DFT results

r²SCAN+rVV10 gives PaOSI (R3m) an average volume per atom of 23.4 Å³ per atom.
r2SCAN predicts that Co₂Pd₄As₃ (Amm2) has an average volume per atom of 14.1 Å³ per atom.
r2SCAN gives ZrRuIr₂ (P4/mmm) an average volume per atom of 15.4 Å³ per atom.
r2SCAN predicts that Rh₂Al (Cmcm) has an average volume per atom of 13.5 Å³ per atom.